gaseous InHEt, name: ethylhydridoindium
functional: ωB97M-V//ωB97X-D3(BJ)
energy change of the cation on relaxation from the neutral geometry: -1.00 eV
energy change on structural relaxation of the anion after vertical electron attachment: -0.39 eV

reaction Sc(CH3)Br2* + H* → ScBr2* + CH4* on the Al/Sc-terminated Al3Sc(111) surface
functional: rev-vdW-DF2
remark: the saddle is only one stage's, and another may be higher; DFT didn't follow the whole path
breaking Sc-C bond distance at the TS: 2.29 Å
C-H separation at the saddle point for the nascent bond: 1.64 Å
abs(ν_imag) at the TS, rigid slab: 937 cm⁻¹
Bader charge on the adsorbate in the transition state (net): -0.72 e
zero-point vibrational energy correction to the forward reaction barrier: -0.02 eV

the reaction CHCHO* → HCO* + CH* on Pt(111)
functional: r²SCAN+rVV10//rev-vdW-DF2
remark: the same calculation in rev-vdW-DF2 missed its lab check
reaction barrier measured from the adsorbed reactant: 0.78 eV

Mn-decorated Σ5 (210)[001] symmetric tilt GB in face-centred cubic Cu, substituting for Cu, 7.0 solute atoms per nm²
functional: LDA + Landauer transport
remark: the same calculation in r2SCAN missed its lab check on pure metals' clean boundaries; what a magnetic solute adds depends strongly on the functional; may not be converged
solute-induced increase in specific grain boundary resistance: 0.225 fΩ m²
AR: 0.361 fΩ m²
average reflection probability R: 29.5 %
ballistic Landauer conductance per unit area: 0.8175 ×10¹⁵ S/m²